| crystal | symmetry | system | method | result | lab value |
|---|---|---|---|---|---|
| Mg3MoN4 | Pmn21 | - | r²SCAN | shear modulus 60 GPa; Young's modulus 155 GPa | - |
| Ca3Ti2O7 | Cmc21 | (100) surface | r²SCAN | non-dissociative H2 adsorption energy with the r2SCAN functional -0.11 eV | - |
| NiBaTeO6 | P312 | - | r2SCAN+U | computed band gap 1.89 eV | - |
| Ni4Fe | Cmmm | - | r²SCAN | net magnetic moment μ 1.19 Bohr magnetons per atom | Ni0.8Fe0.2 (alloy, Fm-3m): saturation moment per atom 1 μB |
| W2Zn2Li2O9 | P-3c1 | - | r²SCAN | net magnetic moment μ 0.00 Bohr magnetons per atom | - |
| triclinic WO3 | P-1 | Nb_W | the study of a defect in DD-RSH-CAM (with r2SCAN's lattice and size correction) | donor level below the CBM (DD-RSH-CAM) 2.08 eV; DD-RSH-CAM acceptor ionisation energy of the defect, measured from the valence band edge 1.73 eV; depth of the deepest CTL from the closest band edge (DD-RSH-CAM functional) 1.73 eV | - |
| MgP2 | C2/c | - | the study of doping limits (r2SCAN, against HSE06's band edges) | p-type doping limit above the VBM -0.45 eV | - |
| Al6Ga16In8MgPoO48 | C2 | - | HSEsol | net magnetic moment μ 0.00 Bohr magnetons per atom | - |